DFT results

When gaseous TaClBr (name: bromochlorotantalum) is calculated with PBE0-D3(BJ)//ωB97X-D3(BJ) (remark: not checked against measurements; a ground state's spin is unsure), the vertical ionization energy is 8.02 eV, the adiabatic ionization energy is 7.67 eV, the vertical electron affinity is 1.35 eV, the adiabatic electron affinity is 1.37 eV and the anion vertical detachment energy is 1.43 eV. When the reaction Hf(OtBu)4 → C16H35HfO4* + H* (by C-H scission; Hf(OtBu)4 = tetrakis(tert-butoxo)hafnium) at a full inhibitor layer of ethanol (bound by EtOH → C2H5O* + ½ H2; 4.7 per nm²) on clean copper (111) surface (A = 1.48 nm², P = 10 Pa) is calculated with transition-state theory on rev-vdW-DF2//r²SCAN+rVV10 (remark: not checked against measurements; an unconfirmed saddle; the inhibitors move aside, over an unknown barrier; with estimated vibrations), the Arrhenius activation energy of the reaction from the adsorbed state (250 °C) is 1.64 eV, the log10 of the rate constant of the reaction from the adsorbed state in s⁻¹ (250 °C) is -4.2, the log10 of the reverse rate constant in s⁻¹ (250 °C) is 8.9 and the log10 of the reaction probability per collision (250 °C) is -19.1. We ran PBE0-D3(BJ)//ωB97X-D3(BJ) on the gas-phase dissociative ionization e⁻ + AlMe3(NHMe2) → AlMe3 + HNMe2⁺ + 2 e⁻ (remark: not checked against measurements) and found that its thermochemical threshold energy at 0 K is 9.20 eV. We ran DFT (LDA) on wurtzite GaN with Zn on 12.5% of the cation sites and compensating vacancies on 4.17% of the N sites (σ = 0, single SQS configuration, Ga42Zn6N46) (remark: the same calculation in r2SCAN+rVV10 missed its lab check) and found that its optical permittivity perpendicular to c is 6.17 and its optical permittivity along c is 6.32. We ran HSE06-D3(BJ)//r²SCAN+rVV10 on the reaction O-H* + Ir(acac)3 → O-Ir(acac)2* + Hacac (Ir(acac)3 = tris(acetylacetonato)iridium) at a full inhibitor layer of (dimethylamino)trimethylsilane (bound by SiMe3(NMe2) + H* → SiC3H9* + C2H7N; 2.8 per nm²) on amorphous SiO2 surface with an OH density of 4.1 nm⁻² (1.45 nm² supercell) (remark: not checked against measurements; crowded by its periodic images; from a constrained structure, not a true saddle; one patch of a glass that a learned potential made; the slab has a lower form) and found that its activation barrier (from the adsorbed state) is 4.98 eV. When gaseous AlH(SiMe3) (name: hydrido(trimethylsilyl)aluminium) is calculated with binary-encounter-Bethe (BEB) theory on Hartree-Fock orbitals with an ωB97M-V threshold (remark: not checked against measurements), the total electron-impact ionization cross section at 8 eV is 0.434 Å², the total electron-impact ionization cross section at 10 eV is 1.10 Å², the total electron-impact ionization cross section at 12 eV is 2.03 Å², the total electron-impact ionization cross section at 15 eV is 3.84 Å², the total electron-impact ionization cross section at 20 eV is 7.86 Å² and the total electron-impact ionization cross section at 30 eV is 12.9 Å². We ran PBE0-D3(BJ)//ωB97X-D3(BJ) on dissociative ionization of gaseous SiH(NCO) by electron impact to give SiH + NCO⁺ + 2 e⁻ (remark: not checked against measurements) and found that its thermochemical threshold energy at 0 K is 16.38 eV. When interstitial Ag in wurtzite GaN (P63mc) (net spin 1 μB at charge +2 and 0 μB at charge +1) is calculated with HISS + one-dimensional multiphonon theory with HSE06 coupling (remark: such values missed their lab check badly, and real capture can be far faster), the direct multiphonon capture cross-section at 300 K (hole capture at charge +1) is 1.9e-17 cm². When interstitial O (4.3 Å into the amorphous HfO2 from the electrode's outer plane; nearest its centre are O at 0.0 Å, Hf at 1.9 Å and Hf at 1.9 Å) in a stack of TiN(001)/a-HfO2/TiN(001) stack with 5.2 extra O atoms per nm² is calculated with PBEsol on r²SCAN geometries (remark: atoms' shifts narrowly missed their lab check; one small model of the interface; the stack has a lower, rebuilt form; includes a wider rearrangement of the stack; atoms move off their sites), the initial-state O 1s binding-energy shift caused by the defect (one atom 3.0 Å from the defect's centre, the 3rd highest in value of 3 sorts there) is -0.19 eV, the initial-state O 1s binding-energy shift caused by the defect (one atom 3.0 Å from the defect's centre, the 2nd highest in value of 3 sorts there) is -0.13 eV, the initial-state O 1s binding-energy shift caused by the defect (one atom 3.0 Å from the defect's centre, the highest in value of 3 sorts there) is -0.05 eV, the initial-state O 1s binding-energy shift caused by the defect (one atom 3.1 Å from the defect's centre) is -0.13 eV, the initial-state O 1s binding-energy shift caused by the defect (one atom 3.2 Å from the defect's centre) is 0.03 eV and the initial-state O 1s binding-energy shift caused by the defect (mean over 2 atoms 3.4 Å from the defect's centre) is -0.07 eV. When a vacancy of Si in 4H-SiC (P63mc) (4H polytype, charge -2, spin 1, on the quasi-cubic site of Si, about Cs symmetry, nucleus: Si with 4 C at 1.82 to 1.90 Å, 3.69 Å from the atom with the most spin, mean of 2 alike) is calculated with hybrid DFT (HSE06) (remark: not fully relaxed; the isotropic part lacks core polarization), the principal ²⁹Si hyperfine value (smallest in size) is 12.8 MHz, the principal ²⁹Si hyperfine value (middle in size) is 12.9 MHz and the principal ²⁹Si hyperfine value (largest in size) is 13.4 MHz. When gaseous ScBr is calculated with PBE0-D3(BJ) (remark: a ground state's spin is unsure), the dipole moment is 3.66 D, the HOMO energy is -4.97 eV, the theoretical HOMO-LUMO gap is 2.80 eV, the zero-point energy is 1.9 kJ/mol, the standard entropy at 298 K is 246 J/(mol K) and the harmonic wavenumber of the strongest infrared band is 320 cm-1. We ran r²SCAN with semicore states on an O atom (bonded to 2 Ga and 1 Zn at 1.84 to 1.92 Å) in low-density a-InGaZnO4 (ρ = 5.24 g/cm³) (pristine structure from quench run 6) (remark: such values missed their lab check; a learned potential made the glass) and found that its quadrupole coupling C_Q of ¹⁷O is 4.36 MHz. We ran RPBE//rev-vdW-DF2 on Mo(CH3)Cl3* → MoCl3* + CH3* on Mo(110) (remark: this method puts whole depositions too far uphill; a bond is so stretched that an adsorbate may be little more than its pieces) and found that its reaction energy (each species adsorbed separately) is 0.12 eV. We ran hybrid DFT (HSE06) on beta-nickel diarsenide (DFT-r2SCAN optimised structure, c_0 < a_0 < b_0) and found that its ballistic conductance per area (across the (001) plane) is 0.439 ×10¹⁵ S/m², its ballistic conductance per area (across the (100) plane) is 0.378 ×10¹⁵ S/m², its ballistic conductance per area (across the (010) plane) is 0.396 ×10¹⁵ S/m², its ballistic conductance per area (across the (110) plane) is 0.392 ×10¹⁵ S/m², its ballistic conductance per area (across the (101) plane) is 0.445 ×10¹⁵ S/m² and its ballistic conductance per area (across the (011) plane) is 0.436 ×10¹⁵ S/m². We ran ωB97M-V/C-PCM//B3LYP-D4 on the aqueous cleavage of the Si-N bond of Si(OH)2-NH in the ring Si(OH)2NH(SiH2NH) (a cluster model of silicon nitride) by water (in neat water with 3 additional explicit waters, associative route) (remark: this method missed its lab check; ωB97M-V's Si-N barriers are far below those from measured etch rates) and found that its Gibbs energy barrier at 25 °C (largest rise from the reactants or any minimum reached first) is 46.3 kJ/mol and its log10 of the Eyring rate per bond in s⁻¹ (25 °C, in pure water) is 4.7. We ran DFT (r2SCAN) on a Ga atom (bonded to 4 O; 3.72 Å from the defect) at an O vacancy (charge +2; the missing O was bonded to 4 Ga; nearest metals Ga at 2.2 Å, Ga at 2.2 Å, Ga at 2.5 Å, Ga at 2.7 Å and Ga at 3.5 Å) in amorphous In-Ga oxide (In:Ga = 1:5) (remark: not checked against measurements; a learned potential made the glass; without the cell's charged background, about 0.2 eV higher per unit of positive charge; with the core hole its sign may differ) and found that its initial-state Ga 1s binding-energy shift (relative to its element's mean in the defect-free film) is 0.27 eV and its initial-state Ga 1s binding-energy shift (relative to the same atom without the defect) is 0.02 eV. We ran DFT (r2SCAN) on a native O interstitial paired with a native O interstitial (O_{i}–O_{i}) in cubic yttrium oxide (Ia-3) (defect charge of -2) (remark: such values missed their lab check) and found that its initial-state O 1s binding-energy shift from the perfect crystal (one atom 4.7 Å from the defect's centre) is -0.73 eV, its initial-state O 1s binding-energy shift from the perfect crystal (one atom 4.9 Å from the defect's centre, the lower in value of 2 sorts there) is -0.83 eV and its initial-state O 1s binding-energy shift from the perfect crystal (one atom 4.9 Å from the defect's centre, the higher in value of 2 sorts there) is -0.74 eV. We ran r²SCAN+rVV10 on an O atom (bonded to H and C; donating an H bond to O) of intact adsorbed acetic acid on (-111)-oriented monoclinic HfO2 after surface hydroxylation (2.3 × 10¹⁴ terminal and 2.3 × 10¹⁴ bridging OH groups/cm²) (coverage = 0.76/nm2) (remark: at best metastable, as a reacted form is lower) and found that its bond length O-H is 1.09 Å, its bond length O-C is 1.28 Å, its hydrogen-bond length from H to its acceptor (donated to O) is 1.37 Å and its height above the adsorbate-free surface's top heavy atom is 1.6 Å. We ran CCSD(T)//ωB97X-D3(BJ) on the bimolecular oxidative-addition reaction between PtCl2(CO)(g) and H2(g) producing PtH2Cl2(CO)(g) (remark: the same calculation in ωB97M-V missed its lab check on activation energies; its basis overbinds saddles with such heavy atoms, so the barrier is probably too low) and found that its transition-state enthalpy at 298 K (relative to the separated reactants, singlet path, step 2 of 2) is -14.3 kJ/mol. We ran r²SCAN+rVV10 on the reaction MoO2Cl2 → MoO2Cl* + Cl* at a full inhibitor layer of diethyl sulfide (bound by Et2S → C2H5S* + C2H5*; 2.2 per nm²), less one molecule per cell, on bare TiN(100) (1.78 nm² cell) (remark: not checked against measurements) and found that its reaction energy (from the separated reactants to the adsorbed products) is -3.92 eV. We ran hybrid DFT (HSE06) on Si incorporated on the Ba sublattice (Si_{Ba}) in tetragonal perovskite barium titanate (remark: the perfect host is probably unstable at 0 K; the host's gap is unsure) and found that its transition level above valence band (+2/+1) is 3.03 eV, its transition level below conduction band (+2/+1) is 0.33 eV, its transition level above valence band (+1/0) is 3.30 eV and its transition level below conduction band (+1/0) is 0.06 eV. When cyclo[C(CHCH3)CHCHCHCH]_ads → cyclo[C(CHCH2)CHCHCHCH]_ads + H_ads at the iridium (111) surface is calculated with rev-vdW-DF2 (remark: this method missed its lab check), the activation barrier from the adsorbed reactant is 0.69 eV and the energy of the transition state relative to the gas-phase reactant is -2.99 eV. When Ni in hcp Ru at the symmetric tilt grain boundary with boundary plane (11-21) and rotation axis [1-100] (one solute per 0.84 nm² of GB, occupying the Ru site that is most compressed) is calculated with DFT (r2SCAN) (remark: this method missed its lab check), the segregation energy from a substitutional site in bulk Ru (negative if bound) is -0.15 eV. When the insertion channel of the gas-phase SiH2 + Ti(CH3)Cl3 reaction leading to Ti(SiH2Cl)(CH3)Cl2 is calculated with r²SCAN-D4//ωB97X-D3(BJ) (remark: the same calculation in ωB97M-V missed its lab check on activation energies), the transition-state enthalpy at 298 K (relative to the separated reactants, singlet path, step 2 of 2) is -138.7 kJ/mol. When the hydrolytic cleavage in water of the germanium–hydrogen bond of germanium modeled as a Ge(GeH3)2(OH)–H cluster (pure water, 3 explicit water molecules added, associative alternative to the lowest pathway identified) is calculated with ωB97M-V/SMD//B3LYP-D4 (remark: this method missed its lab check; ωB97M-V's barriers for Ge and SiGe are far above those from measured etch rates), the Gibbs energy barrier at 25 °C (largest rise from the reactants or any minimum reached first) is 165.8 kJ/mol. We ran r²SCAN + Kubo-Greenwood on PBEsol geometries on randomly located hydrogen interstitial defects (H_i) in rhodium (Rh) (Fm-3m) (2.9 defects per 100 lattice sites, static lattice, directionally averaged) (remark: not checked against measurements; the extrapolation to zero broadening is over 20% unsure; unreliable and perhaps mostly an artifact, as the method gives even the perfect crystal a sizable resistivity) and found that its residual resistivity is 0.82 μΩ cm and its residual resistivity per defect concentration is 0.28 μΩ cm per % of sites. We ran ωB97M-V//ωB97X-D3(BJ) on the gas-phase ion-pair formation e⁻ + InMe2(StBu) → InMe2⁺ + StBu⁻ + e⁻ (remark: not checked against measurements) and found that its thermochemical threshold energy at 0 K is 7.00 eV. When Gd incorporated on the Si sublattice (Gd_{Si}) in zircon-type ZrSiO4 is calculated with DFT (r2SCAN), the distance from the Gd atom to its nearest neighbour, O (charge +3) is 2.04 Å, the displacement of the Gd atom from the lattice site (charge +3) is 1.56 Å, the distance from the Gd atom to its nearest neighbour, O (charge +2) is 2.06 Å, the displacement of the Gd atom from the lattice site (charge +2) is 1.37 Å, the distance from the Gd atom to its nearest neighbour, O (charge 0) is 2.05 Å and the displacement of the Gd atom from the lattice site (charge 0) is 0.64 Å. When the cleavage of the Ge–H bond in the SiGe cluster model Ge(SiH3)3-H by aqueous F⁻ (3 extra explicit H2O, [etchant] = 1 M, direct, adduct-free alternative to the lowest pathway found) is calculated with r²SCAN-D4/SMD//B3LYP-D4 (remark: this method missed its lab check; ωB97M-V's barriers for Ge and SiGe are far above those from measured etch rates), the Gibbs energy barrier at 25 °C (largest rise from the reactants or any minimum reached first) is 182.2 kJ/mol. When N2O adsorbed on fluorinated bixbyite In2O3(111) with 10.1 F per nm² (molecular adsorption, coverage 0.56 nm⁻²) is calculated with r²SCAN+rVV10 (remark: one of several forms of this termination), the deformation energy of the surface is 0.06 eV, the deformation energy of the adsorbate is 0.01 eV, the interaction energy of the deformed adsorbate and surface is -0.62 eV, the nonlocal dispersion term of the adsorption energy is -0.19 eV, the zero-point energy change on adsorption is 0.03 eV and the highest harmonic wavenumber of the adsorbate is 2355 cm-1. We ran G0W0@r²SCAN + r²SCAN relaxation energies on an interstitial Ti atom (Ti_{i}) in alpha-alumina (remark: a lower state may be missing; the guest may have taken a host atom's site; less sure for a partly filled d or f shell; an unsure finite-size correction; the host's gap may be too narrow; not converged with the cell's size; not checked against measurements) and found that its transition level above valence band (+4/+3) is 3.52 eV. We ran PBEsol on r²SCAN+rVV10 geometries on N/F-substituted SrHfO3 in the perovskite structure (1 O-site N and 1 O-site F per 8 f.u.) (lowest-energy configuration found, zero stress, space group P1, pseudocubic axes with a ≤ b ≤ c) (remark: this method missed its lab check) and found that its optical permittivity along a is 4.42, its optical permittivity along b is 4.45 and its optical permittivity along c is 4.49.